Calculated properties

Q: What does DFT-r2SCAN give for PdPtCu [R3m]?
A: The calculated energy gap is 0.00 eV.

Task: estimate the DFT-r2SCAN result for Y$_{4}$Rh$_{7}$Ge$_{6}$ [C2/m].
Answer: ΔE$_{f}$ -0.94 eV/atom

Q: What does DFT-r2SCAN give for LuY$_{2}$H$_{4}$ [Immm]?
A: The magnetic moment is 0.00 μ_B/atom.

Task: estimate the r2SCAN+U+rVV10 result for Ca$_{2}$MnO$_{2}$(OH)$_{3}$ [P$\bar{1}$].
Answer: calculated minimum direct energy gap 2.54 eV